Computed values

1. Mg2Pb2SSe3 in P3m1, on the lattice of Mg2Hg2SSe3: hybrid DFT (HSE06) min. optical phonon freq. at Γ (imag. as negative) -37.85 cm-1
2. ordered In0.5Al0.5P0.75As0.25 in R3m, +1.5% biaxial strain in the (0001) plane: PET-OMAD-S (machine-learned potential) min. optical phonon freq. at Γ (imag. as negative) 38.79 cm-1
3. CuTi5 in Cmmm: PET-OMat-S (machine-learned potential) min. optical phonon freq. at Γ (imag. as negative) 115.7 cm-1
4. TlAgS in P4/nmm: rev-vdW-DF2 min. optical phonon freq. at Γ (imag. as negative) 37.13 cm-1
5. τ-AlMn, -0.8% biaxial strain in the (110) plane: HSE03 (remark: doubtful) min. optical phonon freq. at Γ (imag. as negative) 250.5 cm-1
6. Ti2Cr in Cmcm, at 4 GPa: DFT (PBEsol) min. optical phonon freq. at Γ (imag. as negative) 114.2 cm-1
7. Cs2SrMg2S4 in C2/m: MACE-MPA-0+D3(BJ) (machine-learned potential) min. optical phonon freq. at Γ (imag. as negative) 40.60 cm-1
8. Co2TaB2 in I4/mmm, -1.5% biaxial strain in the (110) plane: HSE03 min. optical phonon freq. at Γ (imag. as negative) 157.4 cm-1
9. Cu2ZnSiS2Se2 in Fmm2, -3% biaxial strain in the (001) plane: DFT (PBEsol) min. optical phonon freq. at Γ (imag. as negative) 68.49 cm-1
10. LaHBrI in R3m, on the lattice of LaFBrI: DFT-LDA min. optical phonon freq. at Γ (imag. as negative) 85.34 cm-1
11. Mn3MgSe2Te2 in P3m1, at 8 GPa: CHGNet 0.3.0 (machine-learned potential) min. optical phonon freq. at Γ (imag. as negative) -39.71 cm-1
12. Ag4Nb in I4/m, on the lattice of NbPd4: hybrid DFT (HSE06) min. optical phonon freq. at Γ (imag. as negative) 145.3 cm-1